Simulation summary

CePd2Sn2 (P2_1/m) | r2SCAN | net magnetic moment μ 0.00 Bohr magnetons per atom
Sr2Al2Ge3 (C2/m) | r2SCAN | 3p orbital population per Al atom (occupied states) 2.0 | Al 3p-band center vs. E$_{F}$ (occupied states) -3.96 eV | 4s orbital population per Ge atom (occupied states) 1.5 | Ge 4s-band center vs. E$_{F}$ (occupied states) -8.03 eV | 4p orbital population per Ge atom (occupied states) 3.5 | Ge 4p-band center vs. E$_{F}$ (occupied states) -2.02 eV
AgMnO2 (Cmcm) | r²SCAN+U shifted to the HSE06 gap | n$_{a}$(589 nm) 2.75 | refractive index at 589 nm for light polarized along b 2.42 | c-axis refractive index at 589 nm 2.46
Pt$_{6}$AgSn (P4/mmm), 119Sn Mössbauer parameters | r2SCAN | δ$_{IS}$ (Sn, rel. to CaSnO$_{3}$ or SnO$_{2}$) 1.24 mm/s | Mössbauer quadrupole splitting of tin 0.17 mm/s | electric field gradient V$_{zz}$ at Sn -2.02 ×10²¹ V/m² | electric field gradient asymmetry η at the tin nucleus 0.00
Ba$_{5}$B$_{4}$TeO$_{14}$ (P4/mnc) | r2SCAN | bulk modulus divided by modulus of rigidity 2.27 | longitudinal elastic wave velocity (v$_{l}$) 4.83 km s⁻¹ | S-wave velocity V$_{S}$ 2.54 km s⁻¹ | v$_{m}$ 2.85 km s⁻¹ | Debye temp. 349 K | κ$_{ph}$,min 0.94 W m-1 K-1
PdAsSe (P2$_{1}$3) | r2SCAN (remark: metallic, and in good metals electrons carry most of the heat) | electronic part of the thermal conductivity at 300 K derived from the electrical resistivity via the W–F law 18 W m-1 K-1 | bulk modulus divided by modulus of rigidity 2.66 | longitudinal elastic wave velocity (v$_{l}$) 4.58 km s⁻¹ | S-wave velocity V$_{S}$ 2.29 km s⁻¹ | v$_{m}$ 2.57 km s⁻¹ | Debye temp. 285 K | κ$_{ph}$,min 0.71 W m-1 K-1
AuTi$_{4}$N$_{3}$ (P6$_{3}$/mmc) | r2SCAN | mean Bader basin volume V$_{Bader}$ of Au 22.9 Å³ | mean Bader basin volume V$_{Bader}$ of Ti 8.6 Å³ | mean Bader basin volume V$_{Bader}$ of N 11.3 Å³
KGaGeSe$_{3}$ (Cmcm) | r²SCAN+rVV10 shifted to the HSE06 gap | long-wavelength limit of the optical refractive index n$_{∞}$ 2.97 | ion-clamped dielectric constant 8.80 | index of refraction at 589 nm 2.90 | double refraction at long wavelengths 0.805 | refractive-index anisotropy at 589 nm 0.375 | direct optical absorption onset E$_{onset}$ at 1 μm⁻¹ 1.36 eV
pyrochlore gadolinium hafnate | r2SCAN | bulk modulus 182 GPa
Eu(NH$_{3}$)(BH$_{4}$)$_{2}$ (Pnma) | r²SCAN shifted to the HSE06 gap | n$_{a}$(589 nm) 1.69 | refractive index at 589 nm for light polarized along b 1.70 | c-axis refractive index at 589 nm 1.70
AgGeF$_{5}$ (C2/c) | HSE06 | calculated E$_{g}$^dir 4.41 eV | calculated energy gap including spin-orbit interaction 4.25 eV | calculated SOC-corrected minimum direct gap 4.27 eV
ZrCuIn$_{2}$ (P4/mmm) | r2SCAN | (ρλ)_max (worst transport axis) 18.1 ×10⁻¹⁶ Ω m²
VCrMn (P4mm) | r2SCAN | unscreened free-electron (Drude) plasma energy 3.29 eV | minimum unscreened ħω_p over polarizations 2.72 eV | lowest volume plasmon energy E$_{p}$ 15.82 eV | fraction of incident sunlight absorbed by an opaque specimen 46 % | light transmittance τ$_{v}$ of a 10 nm layer 22 % | width of the hyperbolic frequency range 0.00 eV
ordered CaSe$_{0.5}$S$_{0.5}$ (P4/nmm) | r2SCAN | formation energy -2.38 eV per atom
AgCu$_{2}$GeS$_{4}$ (I-42m) | r2SCAN | interband imaginary permittivity ε″ at 0.5 eV 17 | interband imaginary permittivity ε″ at 0.75 eV 6.1 | interband imaginary permittivity ε″ at 1 eV 3.8 | interband imaginary permittivity ε″ at 1.25 eV 1.6 | interband imaginary permittivity ε″ at 1.5 eV 0.90 | interband imaginary permittivity ε″ at 2 eV 0.40
CaMg$_{2}$In$_{9}$ (P4/mmm) | r2SCAN | shortest Mg–In bond length 3.20 Å | minimum In–In interatomic distance 3.22 Å | shortest Ca–In bond length 3.28 Å